## dissociation of adsorbed Al(CH₃CH(CH₂)CH₃)Cl into adsorbed Al(CH₃CH(CH₂)CH₃) and adsorbed Cl on the Al-terminated NiAl(100) surface
RPBE//rev-vdW-DF2 results
remark: this method puts whole depositions too far uphill
reaction energy with each species adsorbed separately: -0.66 eV

## reactant complex of the gas-phase protolysis Ni(tmeda)ClF + HF → Ni(tmeda)F2 + HCl, triplet; tmeda: tetramethylethylenediamine
PBE0-D3(BJ)//ωB97X-D3(BJ) results
remark: not checked against measurements
H_rel (298 K, separated reactants as zero): -75.3 kJ mol⁻¹

## TiSi (Pnma, No. 62), Al substituting for Ti (Al_{Ti})
PBEsol on r²SCAN geometries results
remark: not checked against measurements
Al impurity formation energy, referenced to bulk Al and bulk Ti: 2.76 eV

## Ru(0001)-(1×1)-H with H in all fcc hollows, Ta atom (in C16H40N4Ta, which has no bond to the surface; bonded to 4 N) of reacted Ta(NtBu)(NEt2)3 (turned into C16H40N4Ta (with H from the slab, with no bond to the surface)), at a coverage of 0.63/nm²
r²SCAN ΔSCF on r²SCAN+rVV10 geometries results
remark: not checked against measurements; other products may be lower; a charge-transfer final state, so the main line may lie higher; less sure for a transition metal in a compound
core-level Ta 4f7/2 binding-energy shift (relative to Ta bonded to 4 N in gaseous Ta(NtBu)(NEt2)3, after adding the adsorbate-free surface's work function): 1.07 eV
final-state (screening) part of the Ta 4f7/2 shift (relative to Ta bonded to 4 N in gaseous Ta(NtBu)(NEt2)3, after adding the adsorbate-free surface's work function): -1.39 eV

## an N vacancy with added O near the interface of Al2O3 on GaN(0001), 4.1 Å into the GaN from interface 1, the Ga face, (0001), of GaN against Al2O3
hybrid DFT (HSE06) results
remark: one site in one model; shallow levels aren't counted
stable charge state q for EF anywhere in the GaN band gap: 1 e

## interstitial H defect near the a-SiO₂/β-Ga₂O₃ interface with (-201) orientation, 1.6 Å deep in the amorphous SiO₂ measured from interface #2, number of bonds: 1 to O for charge +1 e, 1 to Ga for charge -1 e
HISS results
remark: one site in one model; the H stays a proton, with its electrons on the stack's own atoms; its depth differs with its charge; the same calculation in HSE06 missed its lab check
effective correlation energy U for defect charge q = 0: -4.47 eV

## zinc-blende GaAs, Si–Ga defect pair (Si_{As}–Ga_{As}), charge +1, spin 1, about Cs symmetry, nucleus: Ga with 3 As at 2.42 to 2.45 Å and 1 Ga at 2.55 Å, 2.55 Å from the atom with the most spin, mean of 2 alike
r²SCAN on HSE06 geometries results
remark: the ground state is unsure
Voronoi atomic spin population ρ: 0.166 electrons

## pristine W(110) slab, band of the C-C stretch of CH bonded to two C and W (mixed with the bend of CH bonded to two C and three W; the lower in wavenumber of 2 such; 2 modes per cell) at the reacting site after the step RuCp2 → Ru(C5H5)* + C5H5*, A_cell = 1.1 nm²
rev-vdW-DF2 results
remark: the product may have lower forms
average interatomic distance in the bonds that stretch: 1.479 Å

## C5H5N/bare GaSb(110), molecular adsorption, coverage 0.63 nm⁻²
r²SCAN+rVV10 results
Bader net charge on the adsorbed molecule or its fragments: 0.05 e
vacuum energy level shift on adsorption: -0.84 eV

## O vacancy close to the o-HfO₂(100)/a-Al₂O₃ heterointerface, interface 2, depth 1.9 Å into a-Al₂O₃, 3 aluminum neighbors
hybrid DFT (HSE06) results
remark: one site in one model; this method missed its lab check
A_iso(27Al) of the atom with the highest spin population, q = +1: 644.6 MHz

## fluorinated rutile GeO2(110), with 5.6 terminal F and 5.6 bridging F per nm², band of the symmetric Ge-F stretch of F bonded to two Ge (6 modes per cell), A_cell = 1.1 nm²
DFT (PBEsol) results
average interatomic distance in the bonds that stretch: 1.929 Å

## a free-standing (001) film of 6 cation layers cut from polar orthorhombic (Pca21) Hf0.5Zr0.5O2, polar axis c, Hf and Zr in alternate planes, 1×2 cell, with 2 × (OH⁻ added on the positive face and H⁺ added on the negative face), doped with 1 Ce for Hf per 53 Å² cell, dopants in the outermost cation layer at the polarization's positive face
r²SCAN+rVV10 results
remark: not checked against measurements
mean CN_eff(Ce): 4.6
mean Ce bond distance: 2.202 Å
average Bader effective charge of Ce: 2.35 e
mean per-bond change in bond vector at large distances from the dopants: 0.01 Å

## paraguanajuatite (Bi₂Se₃), Cl substituting for Se (Cl_{Se}), Wyckoff position 6c, 3-fold coordinated by Bi, mean distance 2.85 Å, elemental reservoirs
hybrid DFT (HSE06) results
remark: not checked against measurements
defect formation enthalpy with the Fermi energy at midgap: -0.86 eV
q minimizing the formation energy E_f(q) at EF = Eg/2 above the VBM: 1 e
formation energy in the +1 charge state with the Fermi level at the valence band maximum: -1.28 eV

## Al(CH3CH(CH2)CH3)2(Me-amd) adsorbed on Al/Rh-terminated RhAl(110), Me-amd: N,N'-dimethylacetamidinate
detailed balance with unit sticking on rev-vdW-DF2 results
remark: this method missed its lab check on binding energies
log10 of the desorption rate constant in s⁻¹ at 200 °C: 0.3

## amorphous In-Ga-Zn oxide (In:Ga:Zn = 2:3:1), O atom (bonded to 3 Ga; 3.62 Å from the defect) at interstitial H (charge -1; as H on metal; nearest metals In at 1.9 Å, In at 2.0 Å, Ga at 3.0 Å, Ga at 3.2 Å and In at 3.4 Å)
DFT (r2SCAN) results
remark: not checked against measurements; a learned potential made the glass; the structure isn't a minimum in HSE06; usually not the lowest form at this charge; without the cell's charged background, about 0.2 eV higher per unit of positive charge; with the core hole its sign may differ
initial-state O 1s core-level binding energy shift relative to the O average in the defect-free film: 0.40 eV
initial-state ΔBE(O 1s) vs. the same atom without the defect: 0.24 eV

## Cu at the Σ5 (001) twist grain boundary in bcc Mo, 1.01 solute atoms per nm²
DFT (r2SCAN) results
remark: this method missed its lab check
ΔE_seg of the lowest-energy segregation site vs. the most stable bulk Mo site (negative = favourable): -0.89 eV

## Ti₂AlC (P6₃/mmc, No. 194), W diffusion by exchange with a vacancy, starting from W_Al + V_Al, lowest-energy pair with W moved to the Ti site
RPBE on r²SCAN geometries results
remark: the same calculation in r2SCAN missed its lab check; diffusion in real samples may be far faster
activation energy of diffusion with equilibrium vacancies, referenced to bulk Al: 3.48 eV

## OSG (SiCOH) with a Si-CH₂-Si to Si-O-Si ratio of 1:3 (Si₃₂C₁₆O₄₈H₃₂ cell), reaction Si-O + CH3OH → Si-OCH3 + H-O of one molecule with one Si-O bond, single site chosen for a low-energy transition state: bond length 1.64 Å, Si under attack with 3 O and 1 C neighbors, departing O with 2 Si neighbors and a bond angle of 131°
rev-vdW-DF2 on r²SCAN+rVV10 geometries results
remark: not checked against measurements; the glass is a bond-switching model
reactant complex energy with respect to the isolated molecule and the empty glass: -0.56 eV

## amorphous-phase GeSe₂, reaction Se-Se + H2S → Se-SH + H-Se of one molecule with one Se-Se bond, at one 2.36 Å bond picked as typical, with the attacked Se bonded to 1 Ge and 1 Se, and the leaving Se to 1 Se and 1 Ge at an angle of 101° to the bond
r²SCAN+rVV10 results
remark: a learned potential made the glass; other bonds change too; the highest of 2 saddles; a higher saddle may lie on the way
zero-point correction to ETS, with the free gas and the empty glass as reference: 0.03 eV

## diamond cubic Si (Fd-3m, No. 227), Pt–C defect pair (Pt_{Si}–C_{Si}), most stable geometry for each charge state
hybrid DFT (HSE06) results
ΔE_form at ε_vol = -1.5% (hydrostatic), q = -1, EF at VBM: -263 meV
ΔE_form at ε_vol = +1.5% (hydrostatic), q = -1, EF at VBM: 252 meV
formation energy shift for q = -1 at EF = EV under -2% in-plane biaxial strain on (001), energetically preferred orientation: -691 meV
formation energy shift for q = -1 at EF = EV under +2% in-plane biaxial strain on (001), energetically preferred orientation: 115 meV
formation enthalpy change of the defect in charge state -1 with uniaxial loading along [110] to -1% strain, preferred orientation, Fermi energy at the valence-band edge: -278 meV
formation enthalpy change of the defect in charge state -1 with uniaxial loading along [110] to +1% strain, preferred orientation, Fermi energy at the valence-band edge: 0 meV

## elementary step AlCl₃* → AlCl₂* + Cl* on Al₃Ti(110) (Al termination) with CH₃ pre-adsorbed at 8.6 per nm², lateral cell area: 1.4 nm²
harmonic transition-state theory on RPBE//rev-vdW-DF2 results
remark: the surface itself rearranges; the layer rearranges into a lower form than its reference; an adsorbed state may be short-lived; the layer has a lower arrangement that the search missed; the barrier may be far too high, as the path may not begin at the reactant's lowest pose; counts from the reactant's rearranged layer; the top may be too high, as its layer is in a higher form than the reactant's; the layer is metastable; only an estimate, as no saddle converged; may be too fast, as any rise to the separated fragments isn't counted; the reactant is unbound in this method, so this means little
log10 of the forward rate constant in s⁻¹ at 200 °C: -24.4
log10 of the forward rate constant in s⁻¹ at 300 °C: -18.2
log10 of the forward rate constant in s⁻¹ at 400 °C: -13.7

## hydroxylated monoclinic ZrO2(-111), with 4.5 bridging OH per nm², C atom (bonded to 3 H and Pt; one of 3 alike) of intact adsorbed Pt(MeCp)Me3, coverage 0.75 per nm²
r²SCAN ΔSCF on r²SCAN+rVV10 geometries results
remark: not checked against measurements
core-level C 1s binding-energy shift (relative to C bonded to 3 H and Pt in gaseous Pt(MeCp)Me3): -0.57 eV
initial-state part of the C 1s shift (relative to C bonded to 3 H and Pt in gaseous Pt(MeCp)Me3): 0.26 eV
final-state (screening) part of the C 1s shift (relative to C bonded to 3 H and Pt in gaseous Pt(MeCp)Me3): -0.83 eV

## an O vacancy near the interface of Al2SiO5 on GaN(0001), 2.6 Å into the amorphous Al2SiO5 from interface 1, the Ga face, (0001), of GaN against Al2SiO5, at a site bonded to 2 Si
hybrid DFT (HSE06) results
remark: one site in one model; a nearby site is lower; a lower state of another sort isn't counted; includes a wider rearrangement of the stack; not converged with the cell's size; a lower structure may be missing; this method missed its lab check
effective correlation energy U for defect charge q = +1: -0.46 eV

## Cu (Fm-3m, No. 225), Rh_Cu–F_Cu defect pair, 108-site cell, d = 2.93 Å (sites 2.53 Å apart), no host neighbours in common
RPBE on rescaled r²SCAN geometries results
remark: the same calculation in r2SCAN missed its lab check on indium's pairs in Cu and Ag
binding energy of the complex (positive if association is favoured): -0.136 eV